According to transition-state theory on ωB97M-V//PBE0-D3(BJ), the gas-phase reaction Hf(OtBu)4 → Hf(OH)(OtBu)3 + Me2C=CH2 (remark: not checked against measurements) has a log10 of the high-pressure rate constant in s⁻¹ (200 °C) of -15.8, a log10 of the high-pressure rate constant in s⁻¹ (300 °C) of -10.9 and a log10 of the high-pressure rate constant in s⁻¹ (400 °C) of -7.4.

At the transition-state theory on CCSD(T)//PBE0-D3(BJ) level, the gas-phase reaction AlMe2(iPr) → AlHMe2 + propene (remark: not checked against measurements) shows a log10 of the high-pressure rate constant in s⁻¹ (200 °C) of -2.3, a log10 of the high-pressure rate constant in s⁻¹ (300 °C) of 0.3 and a log10 of the high-pressure rate constant in s⁻¹ (400 °C) of 2.2.

According to transition-state theory on PBE0-D3(BJ), the gas-phase reaction Zn(tBu)Cl → ZnHCl + Me2C=CH2 (remark: not checked against measurements) has a log10 of the high-pressure rate constant in s⁻¹ (200 °C) of -10.3, a log10 of the high-pressure rate constant in s⁻¹ (300 °C) of -6.0 and a log10 of the high-pressure rate constant in s⁻¹ (400 °C) of -3.1.

According to transition-state theory on ωB97M(2)//PBE0-D3(BJ), the gas-phase reaction ZnMe(NMe2) → ZnHMe + MeN=CH2 (remark: not checked against measurements) has a log10 of the high-pressure rate constant in s⁻¹ (200 °C) of -6.7, a log10 of the high-pressure rate constant in s⁻¹ (300 °C) of -3.1 and a log10 of the high-pressure rate constant in s⁻¹ (400 °C) of -0.6.

At the transition-state theory on PBE0-D3(BJ) level, the gas-phase reaction Zr(NiPr2)(OMe)3 → Zr(NHiPr)(OMe)3 + propene (remark: not checked against measurements) shows a log10 of the high-pressure rate constant in s⁻¹ (200 °C) of -17.2, a log10 of the high-pressure rate constant in s⁻¹ (300 °C) of -12.0 and a log10 of the high-pressure rate constant in s⁻¹ (400 °C) of -8.2.

At the transition-state theory on CCSD(T)//PBE0-D3(BJ) level, the gas-phase reaction Pb(NMe2)4 → PbH(NMe2)3 + MeN=CH2 (remark: not checked against measurements) shows a log10 of the high-pressure rate constant in s⁻¹ (200 °C) of -1.1, a log10 of the high-pressure rate constant in s⁻¹ (300 °C) of 1.7 and a log10 of the high-pressure rate constant in s⁻¹ (400 °C) of 3.7.

At the transition-state theory on CCSD(T)//PBE0-D3(BJ) level, the gas-phase reaction SbH2(NMe2) → SbH + HNMe2 (remark: not checked against measurements; the products need a change of spin) shows a log10 of the high-pressure rate constant in s⁻¹ (200 °C) of -4.9, a log10 of the high-pressure rate constant in s⁻¹ (300 °C) of -1.7 and a log10 of the high-pressure rate constant in s⁻¹ (400 °C) of 0.5.

At the transition-state theory on r²SCAN-D4//PBE0-D3(BJ) level, the gas-phase reaction SnH3(OSiMe3) → SnH2 + SiMe3(OH) (remark: not checked against measurements) shows a log10 of the high-pressure rate constant in s⁻¹ (200 °C) of -8.0, a log10 of the high-pressure rate constant in s⁻¹ (300 °C) of -4.3 and a log10 of the high-pressure rate constant in s⁻¹ (400 °C) of -1.7.

According to transition-state theory on r²SCAN-D4//PBE0-D3(BJ), the gas-phase reaction SiH3(iBu) → SiH2 + isobutane (remark: not checked against measurements) has a log10 of the high-pressure rate constant in s⁻¹ (200 °C) of -16.7, a log10 of the high-pressure rate constant in s⁻¹ (300 °C) of -11.4 and a log10 of the high-pressure rate constant in s⁻¹ (400 °C) of -7.7.

At the transition-state theory on r²SCAN-D4//PBE0-D3(BJ) level, the gas-phase reaction SnH3(NHtBu) → SnH2 + tBuNH2 (remark: not checked against measurements) shows a log10 of the high-pressure rate constant in s⁻¹ (200 °C) of -6.0, a log10 of the high-pressure rate constant in s⁻¹ (300 °C) of -2.6 and a log10 of the high-pressure rate constant in s⁻¹ (400 °C) of -0.3.

At the transition-state theory on PBE0-D3(BJ) level, the gas-phase reaction SiF3(NMe2) → SiHF3 + MeN=CH2 (remark: not checked against measurements) shows a log10 of the high-pressure rate constant in s⁻¹ (200 °C) of -22.4, a log10 of the high-pressure rate constant in s⁻¹ (300 °C) of -16.2 and a log10 of the high-pressure rate constant in s⁻¹ (400 °C) of -11.8.

At the transition-state theory on r²SCAN-D4//PBE0-D3(BJ) level, the gas-phase reaction As(OMe)3 → AsH(OMe)2 + HCHO (remark: not checked against measurements) shows a log10 of the high-pressure rate constant in s⁻¹ (200 °C) of -9.4, a log10 of the high-pressure rate constant in s⁻¹ (300 °C) of -5.5 and a log10 of the high-pressure rate constant in s⁻¹ (400 °C) of -2.7.

According to transition-state theory on PBE0-D3(BJ), the gas-phase reaction Si(NMe2)(OMe)3 → SiH(OMe)3 + MeN=CH2 (remark: not checked against measurements; a structure keeps a stray imaginary mode) has a log10 of the high-pressure rate constant in s⁻¹ (200 °C) of -23.1, a log10 of the high-pressure rate constant in s⁻¹ (300 °C) of -16.8 and a log10 of the high-pressure rate constant in s⁻¹ (400 °C) of -12.4.

At the transition-state theory on r²SCAN-D4//PBE0-D3(BJ) level, the gas-phase reaction GeEtCl3 → GeHCl3 + C2H4 (remark: not checked against measurements) shows a log10 of the high-pressure rate constant in s⁻¹ (200 °C) of -25.9, a log10 of the high-pressure rate constant in s⁻¹ (300 °C) of -19.2 and a log10 of the high-pressure rate constant in s⁻¹ (400 °C) of -14.4.

According to transition-state theory on r²SCAN-D4//PBE0-D3(BJ), the gas-phase reaction AlCl2(NHiPr) → AlCl2(NH2) + propene (remark: not checked against measurements) has a log10 of the high-pressure rate constant in s⁻¹ (200 °C) of -20.1, a log10 of the high-pressure rate constant in s⁻¹ (300 °C) of -14.2 and a log10 of the high-pressure rate constant in s⁻¹ (400 °C) of -10.0.

According to transition-state theory on CCSD(T)//PBE0-D3(BJ), the gas-phase reaction AsH2(OMe) → AsH3 + HCHO (remark: not checked against measurements) has a log10 of the high-pressure rate constant in s⁻¹ (200 °C) of -20.0, a log10 of the high-pressure rate constant in s⁻¹ (300 °C) of -14.2 and a log10 of the high-pressure rate constant in s⁻¹ (400 °C) of -10.1.